Calculations on LaSe(100) (Fm-3m) grown on Al(100) (Fm-3m) with r²SCAN+rVV10 yield a separation work of 1.39 J/m2, a shortest interatomic distance across the interface of 3.14 angstrom and a contact potential difference Φ(LaSe) − Φ(Al) of -1.98 eV.
Calculations on Pnma Pd3B(001) on Im-3m W(110), fit 2 with r²SCAN+rVV10 yield a separation work of 4.34 J/m2, a shortest interatomic distance across the interface of 2.18 angstrom and a contact potential difference Φ(Pd₃B) − Φ(W) of 0.0227 eV.
Calculations on CaF₂(110) (Fm-3m) grown on BaO(100) (Fm-3m), lattice match 2 with r²SCAN+rVV10 yield a separation work of 0.522 J/m2, a shortest interatomic distance across the interface of 2.42 angstrom and an interface dipole Δ of 0.465 eV.
With r²SCAN+rVV10, we obtain for Im-3m Li(110) on P4/mbm V3B2(100) a separation work of 2.38 J/m2, a shortest interatomic distance across the interface of 2.29 angstrom and a contact potential difference Φ(Li) − Φ(V₃B₂) of -1.43 eV.
Calculations on F-43m GaAs(110) on I4/mmm Ba2ZnN2(001) with r²SCAN+rVV10 yield a separation work of 0.515 J/m2, a shortest interatomic distance across the interface of 3.41 angstrom and an interface dipole Δ of 2.75 eV.
With r²SCAN+rVV10, we obtain for P21/c Ba2Bi2O5(100) on Pnma BiCuS2(001) a separation work of 0.588 J/m2, a shortest interatomic distance across the interface of 1.93 angstrom and an interface dipole Δ of -1.08 eV.
With r²SCAN+rVV10, we obtain for GaS(0001) (P6₃/mmc) grown on Ge(111) (Fd-3m) a separation work of 0.373 J/m2, a shortest interatomic distance across the interface of 3.25 angstrom and an interface dipole Δ of -0.454 eV.
With r²SCAN+rVV10, we obtain for TiSe(10-10) (P6₃/mmc) grown on TiAl(101) (P4/mmm), lattice match 2 a separation work of 1.87 J/m2, a shortest interatomic distance across the interface of 2.46 angstrom and a contact potential difference Φ(TiSe) − Φ(TiAl) of -0.461 eV.
With r²SCAN+rVV10, we obtain for RbF(100) (Fm-3m) grown on Si(110) (Fd-3m), lattice match 3 a separation work of 0.228 J/m2, a shortest interatomic distance across the interface of 1.77 angstrom and an interface dipole Δ of -2.76 eV.
Calculations on P-3m1 SnSe2(0001) on R-3m RbLaSe2(0001) with r²SCAN+rVV10 yield a separation work of 0.281 J/m2, a shortest interatomic distance across the interface of 3.33 angstrom and an interface dipole Δ of 2.97 eV.
With r²SCAN+rVV10, we obtain for Al(100) (Fm-3m) grown on SrCuAs(10-10) (P6₃/mmc) (remark: this method failed a lab check: work of separation) a separation work of 1.30 J/m2.
With r²SCAN+rVV10, we obtain for TaGe₂(0001) (P6₂22) grown on VNi₃(001) (I4/mmm), lattice match 3 a separation work of 4.63 J/m2, a shortest interatomic distance across the interface of 2.33 angstrom and a contact potential difference Φ(TaGe₂) − Φ(VNi₃) of -0.352 eV.